Simulation summary

PBEsol on HSE06 geometries gives Ge on the N site (Ge_N) in beta-Si₃N₄ (charge -2, spin 1/2, on the N site with 3 Si at a mean 1.74 Å, about Cs symmetry, nucleus: N with 3 Si at 1.71 to 1.74 Å, 4.5 Å from the atom with the most spin, mean of 2 alike) (remark: this charge is never the stable one) an isotropic hyperfine parameter A_iso of ¹⁴N of 6.46 MHz, a ¹⁴N anisotropic hyperfine constant b (A∥ = a + 2b) of 0.29 MHz, a quadrupolar coupling constant CQ for nitrogen-14 of -1.95 MHz and a Voronoi atomic spin population ρ of 0.009 electrons. r²SCAN on HSE06 geometries gives P on the N site (P_N) in AlN (charge +1, spin 1/2, about C3v symmetry, nucleus: N with 4 Al at 1.85 to 1.91 Å, 3.11 Å from the atom with the most spin, mean of 3 alike) (remark: in a test radical the isotropic part was over 25% off the all-electron value) an isotropic hyperfine parameter A_iso of ¹⁴N of 8.22 MHz and a ¹⁴N anisotropic hyperfine constant b (A∥ = a + 2b) of 3.81 MHz. hybrid DFT (HSE06) gives Ga on N's site in wurtzite GaN (P63mc) (charge +2, spin 1, about C3v symmetry, nucleus: N with 4 Ga at 1.89 to 2.00 Å, 3.15 Å from the atom with the most spin, mean of 3 alike) an isotropic hyperfine parameter A_iso of ¹⁴N of 1.27 MHz, a ¹⁴N anisotropic hyperfine constant b (A∥ = a + 2b) of 0.26 MHz, a quadrupolar coupling constant CQ for nitrogen-14 of -0.68 MHz, an asymmetry parameter of the electric-field-gradient (EFG) tensor of 0.88, a Voronoi atomic spin population ρ of 0.012 electrons and a spin-up minus spin-down s occupation in the atom's PAW sphere of 0.001 electrons. hybrid DFT (HSE06) predicts that interstitial H in Si2N2O (Cmc21) (charge 0, spin 1/2, about Cs symmetry, nucleus: N with 3 Si at 1.72 to 1.73 Å, 2.55 Å from the atom with the most spin, mean of 2 alike) (remark: this charge is never the stable one) has an isotropic hyperfine parameter A_iso of ¹⁴N of 5.94 MHz, a ¹⁴N anisotropic hyperfine constant b (A∥ = a + 2b) of 1.90 MHz, a quadrupolar coupling constant CQ for nitrogen-14 of -2.24 MHz, an asymmetry parameter of the electric-field-gradient (EFG) tensor of 0.05, a Voronoi atomic spin population ρ of 0.030 electrons and a spin-up minus spin-down s occupation in the atom's PAW sphere of 0.002 electrons.